First-principles data

## TaN in P-6m2, #187, unsupported (0001) film with a thickness of 1.3 nm, made, 9 atomic layers, both faces Ta-terminated, with 6.7 N atoms/nm² adsorbed in an ordered layer on the top face, 300 K, current along [1-100]
DFT (r2SCAN) results
remark: not checked against measurements; a slightly lower magnetic state may exist; for the clean film: magnetic here, unlike the bulk, perhaps spuriously; for the clean film: functionals differ widely on its moments; for the clean film: not relaxed again in its lowest spin state; for the clean film: another spin state competes
ballistic conductance relative to the clean film along the same crystal direction: 1.10